Calculations on ZrTaZn (Imma) with LDA yield an average DOS within approximately ±0.2 eV of the Fermi level of 0.969 states/eV per atom.